r2SCAN, from the elastic constants gives La2SnO5 (space group Pnma) a longitudinal sound velocity vl (polycrystalline average) of 5.67 km/s, a vt (polycrystal) of 2.95 km/s and a θD from the elastic constants Cij of 385 K.

r2SCAN, from the elastic constants predicts that CdGaPS (space group Pca21) has a longitudinal sound velocity vl (polycrystalline average) of 5.05 km/s, a vt (polycrystal) of 2.68 km/s and a θD from the elastic constants Cij of 314 K.

r2SCAN+U, from the elastic constants predicts that MnWO4 (space group P2/c) has a longitudinal sound velocity vl (polycrystalline average) of 5.42 km/s, a vt (polycrystal) of 2.75 km/s and a θD from the elastic constants Cij of 400 K.